Calculated properties

Formula  Space group  Case  Functional  Remark  Result
gas-phase reaction Ti(MeCp)(OtBu)3 → Ti(MeCp)(OH)(OtBu)2 + Me2C=CH2  -  -  transition-state theory on ωB97M(2)//PBE0-D3(BJ)  not checked against measurements  log10 of the high-pressure rate constant in s⁻¹ (200 °C) -11.7; log10 of the high-pressure rate constant in s⁻¹ (300 °C) -7.2; log10 of the high-pressure rate constant in s⁻¹ (400 °C) -4.1
the gas-phase reaction GaEt3 → GaEt2 + Et  -  -  a collision-limit estimate on ωB97M(2)//PBE0-D3(BJ)  not checked against measurements  log10 of an upper bound on the high-pressure rate constant in s⁻¹ (200 °C) -13.0; log10 of an upper bound on the high-pressure rate constant in s⁻¹ (300 °C) -7.2; log10 of an upper bound on the high-pressure rate constant in s⁻¹ (400 °C) -3.2
α-AlF3(01-12) with one extra AlF3 formula unit  -  reaction Al* + 3 F* + 2 pyridine(g) → AlF3(py)2(g) (py = pyridine) at the added Al atom (originally bonded to 5 F), cell area 1.92 nm²  HSE06-D3(BJ)//r2SCAN+rVV10  not checked against measurements  overall reaction energy per atom removed 0.46 eV
a shorted capacitor of wurtzite Al0.67Sc0.33N (0001) between Ti-ended TiN(111) electrodes  -  8 cation planes thick, ordered alloy with zigzag chains of the rarer cation, rock-salt TiN strained to fit the film, single domain, with 1/3 N added for each outermost cation at its top interface, at the top electrode  spin-polarized r2SCAN+rVV10 on geometries relaxed without spin  the same calculation in r2SCAN+rVV10 missed its lab check; the electrode is strained by up to 5.6%; an interface reacted; carriers spilled into the film in r2SCAN+rVV10, so barriers and fields reflect a pinned band edge, not the interface; includes any change in the interface's bonding  change in the electron barrier on polarization switching (pointing away from the electrode minus toward it) -2.00 eV
rock-salt Ga0.75Sc0.25N doped with 2.08 at.% Lu (cation basis)  -  relaxed lattice parameters and positions (zero stress), one Ga35Sc12LuN48 SQS, no configurational averaging  r2SCAN+rVV10  -  volume per cation site 19.91 Å³
amorphous phase of In-Ga-Zn-O with 3:1:2 cation stoichiometry  -  O atom (bonded to 3 Zn at 1.86 to 1.96 Å), defect-free quenched configuration #7  LAK on r2SCAN geometries  such values missed their lab check; a learned potential made the glass  quadrupole coupling C_Q of ¹⁷O 4.41 MHz
vitreous Si2N2O  -  reaction Si-N + NH3 → Si-NH2 + H-N of one molecule with one Si-N bond, at one 1.76 Å bond picked for a low transition state, with the attacked Si bonded to 2 O and 2 N, and the leaving N to 3 Si at angles of 116° and 130° to the bond, with the molecule beside it, before it reacts  r2SCAN+rVV10  a learned potential made the glass  distance from the attacked Si to the leaving N 1.88 Å; distance from the attacked Si to the molecule's N 1.83 Å; distance from the molecule's N to the transferred H 1.03 Å; distance from the leaving N to the transferred H 2.44 Å
amorphous Si3N4 surface with 4.3 NH2 nm⁻² and 4.3 NH nm⁻²  -  CF3COOH adsorbed, supercell area of 1.16 nm²  transition-state theory on ωB97M-V//r2SCAN+rVV10  not checked against measurements; one patch of a glass that a learned potential made; the slab has a lower form  Arrhenius activation energy of molecular desorption (250 °C) 0.85 eV; log10 of the rate constant of molecular desorption in s⁻¹ (150 °C) 7.2; log10 of the rate constant of molecular desorption in s⁻¹ (250 °C) 9.2; log10 of the rate constant of molecular desorption in s⁻¹ (350 °C) 10.5; log10 of the rate constant of molecular desorption in s⁻¹ (450 °C) 11.4
amorphous HfO2 surface with an F coverage of 6.7 nm⁻²  -  ligand transfer F* + BCl3 → Cl* + BFCl2, which hands Cl to a top Hf atom (originally bonded to 5 F and 1 O), cell area 1.19 nm²  transition-state theory on HSE06-D3(BJ)//r2SCAN+rVV10  r2SCAN+rVV10 missed its lab check on barriers; a higher saddle may lie on the way; a lower path may exist; much of the barrier may be the way back from a partly reacted state; one patch of a glass that a learned potential made; the barrier may be largely the molecule's release from another site; the surface is metastable, as it has a lower form  log10 of the rate of crossing the barrier in s⁻¹ (from the gas at 1 Torr, per free site, 350 °C) 1.8; log10 of the rate constant of crossing the barrier in s⁻¹ (from the adsorbed state, 150 °C) -1.6; log10 of the rate constant of crossing the barrier in s⁻¹ (from the adsorbed state, 250 °C) 1.3; log10 of the rate constant of crossing the barrier in s⁻¹ (from the adsorbed state, 350 °C) 3.3
TiSi2  Fddd  In on Si's site at the stacking fault on (001), with a shift of 1/4[110], axes b < a < c  r2SCAN  not checked against measurements  segregation energy (on the site nearest the fault plane, negative if bound) -0.089 eV
(2×1) Ge(001) with H termination everywhere else  -  band of the bend of GeH bonded to two Ge (the higher in wavenumber of 2 such; one mode per cell) at the reacting site after the step GeH3* → GeH* + H2(g) (at the two atoms of one dimer (Ge-GeH3 and Ge-H)), simulation cell of 2.6 nm²  r2SCAN+rVV10  not checked against measurements; this method's intensities are noisy on Si and Ge, and weak ones by twofold or more; the product may have lower forms  infrared intensity (per cell, field normal to the surface) 2.4 km/mol
bare Ru(0001)  -  reaction Hf(NMe2)4 → Hf(NMe2)3* + NMe2* (Hf(NMe2)4 = tetrakis(dimethylamido)hafnium) at a full inhibitor layer of hexamethyldisilazane (bound by SiMe3(NHSiMe3) → Si2C6H18N* + ½ H2; 1.9 per nm²), 1.57 nm² cell, gas at 10 Pa  transition-state theory on rev-vdW-DF2//r2SCAN+rVV10  not checked against measurements; an unconfirmed saddle; the inhibitors move aside, over an unknown barrier; the product can fall back, so it assumes a further step that takes 1 s; with estimated vibrations  log10 of the net rate per site in s⁻¹, ignoring competing reactions (150 °C) -22.3; log10 of the net rate per site in s⁻¹, ignoring competing reactions (250 °C) -21.9; log10 of the net rate per site in s⁻¹, ignoring competing reactions (350 °C) -21.6
4H-SiC  P63mc  interstitial O next to interstitial O, in its lowest form at each charge  HSE06  not checked against measurements  relaxation volume (charge 0) 16.1 Å³; slope of the formation energy with tensile biaxial strain in the (001) plane (charge 0) -369 meV/%; slope of the formation energy with tensile strain under uniaxial stress along [100] (charge 0, minimum over orientations) -171 meV/%; slope of the formation energy with tensile strain under uniaxial stress along [100] (charge 0, maximum over orientations) -96 meV/%
gas-phase dissociative electron attachment e⁻ + MgH(NMe2) → Mg(NMe2) + H⁻  -  -  CCSD(T)//ωB97X-D3(BJ)  not checked against measurements  thermochemical threshold energy at 0 K 2.25 eV
Al(NMe2)3 adsorbed on bare W(110)  -  molecular adsorption, coverage 0.88 nm⁻²  rev-vdW-DF2  -  shortest bond from adsorbate Al to surface W 2.67 Å
amorphous In-Ga-Zn oxide (In:Ga:Zn = 1:2:1)  -  O atom (neighbours Ga at 1.86 Å (which has 4 O), In at 2.13 Å (5 O), In at 2.23 Å (5 O), In at 2.31 Å (6 O); 2.62 Å from the defect) at an O vacancy (charge +2; the missing O was bonded to 1 In and 2 Ga; nearest metals Ga at 2.0 Å, In at 2.4 Å, Ga at 2.6 Å, Zn at 2.6 Å and In at 3.2 Å)  HSE06 ΔSCF on r2SCAN geometries  not checked against measurements; a learned potential made the glass; includes a lasting rearrangement of the glass; without the cell's charged background, about 0.2 eV higher per unit of positive charge  core-level O 1s binding-energy shift (relative to its element's mean in the defect-free film) 0.26 eV
acetic acid (HAc) on a bare (110)-oriented GaAs substrate  -  molecular adsorption, coverage 0.74 nm⁻²  r2SCAN+rVV10  -  net Bader charge on the adsorbate -0.03 e; vacuum level shift on adsorption -0.59 eV
SiH2F2* on the Si-terminated hexagonal MoSi2(10-11) surface  -  -  RPBE//rev-vdW-DF2  the same calculation in rev-vdW-DF2 missed its lab check  adsorption energy (negative if bound) 0.08 eV; formation energy (against HF(g), SiH4(g) and H2(g)) -2.14 eV
cubic indium phosphide  F-43m, cubic  pure shear stress on the (111) plane in the [1-10] direction  r2SCAN  -  distance between the In-P neighbours that the load stretches most (at 0% shear strain) 2.558 Å; distance between the In-P neighbours that the load stretches most (at 1.4% shear strain) 2.558 Å; distance between the In-P neighbours that the load stretches most (at 3.5% shear strain) 2.558 Å; distance between the In-P neighbours that the load stretches most (at 7% shear strain) 2.561 Å; distance between the In-P neighbours that the load stretches most (at 10.5% shear strain) 2.566 Å; distance between the In-P neighbours that the load stretches most (at 14% shear strain) 2.573 Å
the gas-phase reaction MoEt5 → MoHEt4 + C2H4  -  -  PBE0-D3(BJ)  not checked against measurements  reaction enthalpy at 298 K 99.4 kJ/mol; reaction entropy at 298 K and 1 bar 176 J/(mol K)
HfIr3  Pm-3m  averaged over orientations, single crystal with fully diffuse surfaces  r2SCAN + a Boltzmann size-effect model  not checked against measurements; its bulk resistivity comes from a calculation that missed its lab check  square-wire resistivity at 295 K (5 nm wide) 27.8 μΩ cm; square-wire resistivity at 295 K (10 nm wide) 19.2 μΩ cm; square-wire resistivity at 295 K (20 nm wide) 14.8 μΩ cm; square-wire resistivity at 295 K (50 nm wide) 12.2 μΩ cm
amorphous InGaZnO4 of low density (5.53 g/cm³)  -  In atom (bonded to 6 O; 3.98 Å from the defect) at an O vacancy (charge 0; the missing O was bonded to 3 In and 1 Ga; nearest metals In at 1.7 Å, Ga at 1.8 Å, In at 2.4 Å, In at 2.6 Å and Zn at 3.3 Å)  r2SCAN  such values missed their lab check, which had only other elements; a learned potential made the glass  quadrupole coupling C_Q of ¹¹⁵In -154 MHz; field-gradient asymmetry η 0.26
solid C20H34Ge2N4 (SMILES CC[N]1[Ge][N](CC)c2cc3c(cc21)[N](CC(C)(C)C)[Ge][N]3CC(C)(C)C)  -  molecular crystal, space group P21/c, 4 formula units per primitive cell  rev-vdW-DF2  -  density 1.461 g/cm³; lattice constant along the unique axis 5.991 Å
amorphous Al2O3 with 7.2 OH per nm²  -  reaction SiMe2(C2H4CF3)(NMe2) → SiMe2(C2H4CF3)* + NMe2* (SiMe2(C2H4CF3)(NMe2) = (dimethylamino)dimethyl(3,3,3-trifluoropropyl)silane), 1.11 nm² cell  r2SCAN+rVV10  one patch of a glass that a learned potential made; other bonds change too; the slab has a lower form  length of the new Si-O bond in the product 1.77 Å; length of the new N-Al bond in the product 1.82 Å
Zr4Al3  P6/mmm  off-center Cl on Al's site  r2SCAN + defect scattering theory  not checked against measurements; it's magnetic in only some functionals; may not be converged with the cell's size  residual resistivity in the dilute limit (averaged over directions) 43.6 μΩ cm per at.%; residual resistivity in the dilute limit (along a) 53.2 μΩ cm per at.%; residual resistivity in the dilute limit (along c) 24.4 μΩ cm per at.%
Zn(C2H5)2 adsorbed on the Mo(110) surface precovered with 14.3 × 10^14 Zn atoms/cm²  -  A = 1.12 nm²  optB88-vdW//rev-vdW-DF2  the same calculation in rev-vdW-DF2 missed its lab check on clean surfaces; an adsorbed state may be short-lived; it may split as it lands  change in adsorption energy from the clean surface (positive if weaker) 0.98 eV
gaseous GaMe2(PH3)  -  name: dimethyl(phosphine)gallium  ωB97M-V without VV10//ωB97X-D3(BJ)  -  dipole moment 2.75 D
gas-phase reaction Mo(N(CH3)2)4 → Mo(CH3NCH2)(N(CH3)2)2 + HN(CH3)2  -  -  optB88-vdW//PBE0-D3(BJ)  the same calculation in ωB97M-V missed its lab check on main-group barriers; the saddle lies below the separated products; the products need a change of spin  activation enthalpy at 298 K (one step) 162.4 kJ/mol
a-SiO2 (4.1 OH/nm²)  -  trichloro(propyl)silane adsorbed, supercell area of 1.45 nm²  r2SCAN+rVV10  one patch of a glass that a learned potential made; the slab has a lower form  shortest distance from the molecule's Cl to the surface's H 2.34 Å; net Bader charge of the adsorbed molecule 0.04 e
coherent, periodic (111) multilayer of perovskite-phase SrTiO3 and LaAlO3  -  alternating layers 3 and 1 cation planes thick, no external stress, P1 structure, pseudocubic setting with a ≤ b ≤ c  r2SCAN+rVV10  not checked against measurements  lattice constant a 3.862 Å; lattice constant b 3.865 Å; lattice constant c 3.872 Å; volume per formula unit 57.80 Å³; mean bond angle at the anions that join octahedra 171.4 degrees; largest deviation of a cell angle from 90° 0.1 degrees
gaseous C4F10⁺  -  doublet, cation of: decafluorobutane  ωB97X-D3(BJ)  -  shortest C-F bond length 1.284 Å; longest C-F bond length 1.321 Å; shortest C-C bond length 1.591 Å; longest C-C bond length 2.081 Å
reaction Ni(acac)2(g) + 2 SiH3N(CH3)2(g) → NiSi2(s) + 2 CH3C(O)CHCCH2(g) + 2 CH3NCH2(g) + 3 H2(g) + 2 H2O(g)  -  acac: acetylacetonate  CCSD(T) with measured sublimation enthalpies and rev-vdW-DF2's formation energy of the solid  -  reaction enthalpy at 298 K 4.34 eV